Calculations on the tungsten–strontium complex (W<sub>Hf</sub>–Sr<sub>Hf</sub>) in monoclinic HfO<sub>2</sub> (P2<sub>1</sub>/c, #14) (charge -1, spin 1/2, about C1 symmetry, nucleus: Hf with 7 O at 2.04 to 2.22 Å, 3.39 Å from the atom with the most spin) with PBEsol on HSE06 geometries yield a spin density integrated over the atom's Voronoi cell of 0.009 electrons.

Calculations on platinum on the hafnium site in ordered Hf<sub>0.5</sub>Zr<sub>0.5</sub>O<sub>2</sub> (Pc, #7) (polar orthorhombic phase, Hf and Zr in alternate (001) planes, charge +1, spin 1/2, about C1 symmetry, nucleus: Zr with 7 O at 2.01 to 2.38 Å, 2.38 Å from the atom with the most spin) with r2SCAN on HSE06 geometries yield a spin density integrated over the atom's Voronoi cell of -0.006 electrons.

Calculations on the sulfur–gallium complex (S<sub>C</sub>–Ga<sub>Si</sub>) in 4H-SiC (4H polytype, charge 0, spin 1/2, on the hexagonal site of C and the hexagonal site of Si, about C1 symmetry, nucleus: Si with 3 C at 1.84 Å and 1 S at 2.17 Å, 3.62 Å from the atom with the most spin) with PBEsol on HSE06 geometries (remark: may not be the lowest state of this charge; the cell is far too small for this state; sensitive to the k-mesh) yield a spin density integrated over the atom's Voronoi cell of 0.067 electrons.

With r2SCAN on HSE06 geometries, we obtain for rhodium on the gallium site in β-Ga<sub>2</sub>O<sub>3</sub> (charge +1, spin 1/2, on the Ga site with 6 O at a mean 2.00 Å, about Cs symmetry, nucleus: Rh with 6 O at 1.93 to 2.03 Å, part of the defect and with the most spin) a spin density integrated over the atom's Voronoi cell of 0.630 electrons.